DFT results

[r2SCAN meta-GGA] In₂Al₅P₇ [R3m]: lowest zone-center optical phonon frequency (negative if imaginary) = 39.80 cm^-1, average κL at 300 K = 33.13 W/m·K, 300 K lattice thermal conductivity (LTC) transverse to the c axis = 42.62 W/m·K, lattice thermal conductivity in the c direction at 300 K = 14.15 W/m·K, Tr(κL)/3 at 300 K with zero isotopic mass variance = 33.20 W/m·K
[HSE06 hybrid DFT] V2WRh [P4/mmm]: lowest zone-center optical phonon frequency (negative if imaginary) = 131.7 cm^-1
[rVV10] PNO2F6 [C2/m]: lowest zone-center optical phonon frequency (negative if imaginary) = 37.57 cm^-1
[PET-OMat-S (machine-learned potential)] Eu₂Ag₆AlGa₃ [P-6m2]: lowest zone-center optical phonon frequency (negative if imaginary) = 51.55 cm^-1